First-principles data

- Fe2P-type Pt₂Ge (P6̄2m), (101̄0) facet, d_slab = 11.8 Å: DFT (PBE) (remark: doubtful: it includes the strain energy of another functional's geometry) E_surf 1.28 J/m^2
- GaAlN₂ (gallium aluminum nitride) (R3m), (112̄0) facet, d_slab = 6.3 Å: CHGNet 0.3.0 (machine-learned potential) E_surf 1.33 J/m^2
- Ru₂PAs (Pmc2₁), (010) facet, d_slab = 12.9 Å: DFT (PBEsol) (remark: doubtful: it includes the strain energy of another functional's geometry) E_surf 2.32 J/m^2
- SnGe (tin germanide) (P6₃/mmc), (112̄0) facet, d_slab = 8.2 Å: r2SCAN meta-GGA (remark: doubtful: it includes the strain energy of another functional's geometry) E_surf 0.55 J/m^2
- MnZnS2 (P3m1), (11-20) surface, 7.7 Å film: r2SCAN meta-GGA (remark: not the ground state) E_surf 0.51 J/m^2
- ZrSe2 (P21/c), (100) surface, 19.2 Å film: r2SCAN meta-GGA (remark: doubtful: it includes the strain energy of another functional's geometry) E_surf 0.50 J/m^2
- Ga (R-3m), (0001) surface, 18.4 Å film: rev-vdW-DF2 (remark: doubtful: it includes the strain energy of another functional's geometry) E_surf 0.73 J/m^2 [experimental value: Ga (Cmce): mean surface energy = 0.767 J/m² (283 to 293 K)]
- Hf₆C₅ (hafnium carbide) (C2/m), (110) facet, d_slab = 9.4 Å: PET-MAD-S 1.6 (machine-learned potential) E_surf 2.85 J/m^2
- wurtzite-derived MgGeN₂, (100) facet, d_slab = 8.2 Å: DFT-LDA (remark: doubtful: it includes the strain energy of another functional's geometry) E_surf 1.95 J/m^2
- NiCu (C2/m), (100) surface, 16.2 Å film: DFT (PBEsol) E_surf 2.00 J/m^2
- CrSi (P213), (001) surface, 4.5 Å film: DFT (PBE) (remark: doubtful: it includes the strain energy of another functional's geometry) E_surf 1.84 J/m^2
- Sn₃Se₂Te (P3̄m1), (112̄0) facet, d_slab = 6.5 Å: DFT (PBE) E_surf 0.42 J/m^2
- WMo₂Si₆ (tungsten molybdenum silicide) (C222), (001) facet, d_slab = 19.7 Å: r2SCAN meta-GGA (remark: doubtful: it includes the strain energy of another functional's geometry) E_surf 2.05 J/m^2
- Ga3AsSb2 (P3m1), (11-20) surface, 6.4 Å film: PET-OMAD-S (machine-learned potential) E_surf 0.52 J/m^2
- TiB (Pnma), (001) surface, 4.5 Å film: MACE-MPA-0 (machine-learned potential) E_surf 3.03 J/m^2
- Ti₃Ag intermetallic (P6₃/mmc), (0001) facet, d_slab = 9.6 Å: DFT (PBEsol) E_surf 1.90 J/m^2